DFT results

Q: What does anisotropic Eliashberg theory in r²SCAN give for hexagonal ScCuGe (space group P-62m) (spin-orbit: if heavy)?
A: The anisotropic Migdal–Eliashberg critical temperature Tc (r²SCAN, SOC-corrected where applicable) is 0.0 K.

Q: What does anisotropic Eliashberg theory in r²SCAN give for orthorhombic CaC7 (space group Cmmm) (spin-orbit: if heavy)?
A: The anisotropic Migdal–Eliashberg critical temperature Tc (r²SCAN, SOC-corrected where applicable) is 19.7 K.

Task: estimate the anisotropic Eliashberg theory in r²SCAN result for rhombohedral Ti3Nb2C3N2 (space group R-3m) (spin-orbit: if heavy).
Answer: anisotropic Migdal–Eliashberg critical temperature Tc (r²SCAN, SOC-corrected where applicable) 10.1 K

Task: estimate the anisotropic Eliashberg theory in r²SCAN result for tetragonal TiNbAl2 (space group P4/mmm) (spin-orbit: if heavy).
Answer: anisotropic Migdal–Eliashberg critical temperature Tc (r²SCAN, SOC-corrected where applicable) 2.4 K

Q: What does anisotropic Eliashberg theory in r²SCAN give for trigonal Sc3MgZr4VTc15 (space group P3m1) (spin-orbit: if heavy)?
A: The anisotropic Migdal–Eliashberg critical temperature Tc (r²SCAN, SOC-corrected where applicable) is 10.0 K.

Q: What does anisotropic Eliashberg theory in r²SCAN give for Ru4ZnSi3 (space group P4/nbm) (spin-orbit: if heavy)?
A: The anisotropic Migdal–Eliashberg critical temperature Tc (r²SCAN, SOC-corrected where applicable) is 0.0 K.

Q: What does anisotropic Eliashberg theory in r²SCAN give for tetragonal TiNb3Zn (space group I4mm) (spin-orbit: if heavy)?
A: The anisotropic Migdal–Eliashberg critical temperature Tc (r²SCAN, SOC-corrected where applicable) is 10.7 K.

Q: What does anisotropic Eliashberg theory in r²SCAN give for rhombohedral LiMg2B4 (space group R-3m) (spin-orbit: if heavy)?
A: The anisotropic Migdal–Eliashberg critical temperature Tc (r²SCAN, SOC-corrected where applicable) is 39.7 K.

Q: What does anisotropic Eliashberg theory in r²SCAN give for tetragonal Zr2Si (space group I4/mcm)?
A: The anisotropic Migdal–Eliashberg critical temperature Tc (r²SCAN, SOC-corrected where applicable) is 0.0 K.

Task: estimate the anisotropic Eliashberg theory in r²SCAN result for BaAlGe3 (space group I4mm) (spin-orbit: if heavy).
Answer: anisotropic Migdal–Eliashberg critical temperature Tc (r²SCAN, SOC-corrected where applicable) 1.8 K

Q: What does anisotropic Eliashberg theory in r²SCAN give for cubic Zr3Nb2MoO (space group Fd-3m) (spin-orbit: if heavy)?
A: The anisotropic Migdal–Eliashberg critical temperature Tc (r²SCAN, SOC-corrected where applicable) is 1.4 K.

Q: What does anisotropic Eliashberg theory in r²SCAN give for ZrNb3O (space group P4/nmm) (spin-orbit: if heavy)?
A: The anisotropic Migdal–Eliashberg critical temperature Tc (r²SCAN, SOC-corrected where applicable) is 9.6 K.

Q: What does anisotropic Eliashberg theory in r²SCAN give for hexagonal LiBa3Zn2Si3 (space group P-62m) (spin-orbit: if heavy)?
A: The anisotropic Migdal–Eliashberg critical temperature Tc (r²SCAN, SOC-corrected where applicable) is 0.1 K.

Q: What does anisotropic Eliashberg theory in r²SCAN give for cubic Ca3CdO (space group Pm-3m) (spin-orbit: if heavy)?
A: The anisotropic Migdal–Eliashberg critical temperature Tc (r²SCAN, SOC-corrected where applicable) is 0.0 K.

Task: estimate the anisotropic Eliashberg theory in r²SCAN result for Mo2Si (space group I4/mcm) (spin-orbit: if heavy).
Answer: anisotropic Migdal–Eliashberg critical temperature Tc (r²SCAN, SOC-corrected where applicable) 5.2 K

Q: What does anisotropic Eliashberg theory in r²SCAN give for monoclinic TiV4C4 (space group C2/m) (spin-orbit: if heavy)?
A: The anisotropic Migdal–Eliashberg critical temperature Tc (r²SCAN, SOC-corrected where applicable) is 0.0 K.

Q: What does anisotropic Eliashberg theory in r²SCAN give for rhombohedral ScV2MoC3H (space group R3m) (spin-orbit: if heavy)?
A: The anisotropic Migdal–Eliashberg critical temperature Tc (r²SCAN, SOC-corrected where applicable) is 19.9 K.

Q: What does anisotropic Eliashberg theory in r²SCAN give for orthorhombic Ru3AlB2 (space group Pmm2) (spin-orbit: if heavy)?
A: The anisotropic Migdal–Eliashberg critical temperature Tc (r²SCAN, SOC-corrected where applicable) is 0.0 K.

Q: What does anisotropic Eliashberg theory in r²SCAN give for tetragonal Ti2V7Ag3Cd4 (space group P4/mmm) (spin-orbit: if heavy)?
A: The anisotropic Migdal–Eliashberg critical temperature Tc (r²SCAN, SOC-corrected where applicable) is 25.0 K.

Q: What does anisotropic Eliashberg theory in r²SCAN give for tetragonal YSi3 (space group I4/mmm)?
A: The anisotropic Migdal–Eliashberg critical temperature Tc (r²SCAN, SOC-corrected where applicable) is 3.7 K.

Q: What does anisotropic Eliashberg theory in r²SCAN give for tetragonal Zr5N4 (space group I4/m) (spin-orbit: if heavy)?
A: The anisotropic Migdal–Eliashberg critical temperature Tc (r²SCAN, SOC-corrected where applicable) is 13.3 K.

Q: What does anisotropic Eliashberg theory in r²SCAN give for monoclinic Sr4CdSi7 (space group C2)?
A: The anisotropic Migdal–Eliashberg critical temperature Tc (r²SCAN, SOC-corrected where applicable) is 0.7 K.

Q: What does anisotropic Eliashberg theory in r²SCAN give for monoclinic TiNb2 (space group P21/m)?
A: The anisotropic Migdal–Eliashberg critical temperature Tc (r²SCAN, SOC-corrected where applicable) is 13.5 K.

Q: What does anisotropic Eliashberg theory in r²SCAN give for cubic ScGa (space group Pm-3m) (spin-orbit: if heavy)?
A: The anisotropic Migdal–Eliashberg critical temperature Tc (r²SCAN, SOC-corrected where applicable) is 0.0 K.